First-principles data

When GaAl3N3As (space group P3m1) is calculated with BEEF-vdW, the mean atomic volume is 14.3 Å³ per atom.
We ran GGA-PBEsol on RhPt2Al2 (space group P-3m1) and found that its mean atomic volume is 14.9 Å³ per atom.
When Y2ZnGa (space group Amm2) is calculated with PET-MAD-S 1.6 (machine-learned potential), the mean atomic volume is 23.9 Å³ per atom.
We ran PET-MAD-S 1.6 (machine-learned potential) on CuAu-ordered GaAlAs2 (space group P-4m2) (under 4 GPa) and found that its mean atomic volume is 21.7 Å³ per atom.
We ran LDA on RuPt5 (space group C2/m) and found that its mean atomic volume is 14.5 Å³ per atom.
When BaSrLa2Se6 (space group Cm) is calculated with r²SCAN, the mean atomic volume is 36.8 Å³ per atom.
When CuIr3 (space group Cmmm) ([100] axis strained uniaxially by +2.4%) is calculated with GGA-PBEsol, the mean atomic volume is 13.7 Å³ per atom.
We ran SevenNet-0 (machine-learned potential) on ScSnO2 (space group R-3m) and found that its mean atomic volume is 15.4 Å³ per atom.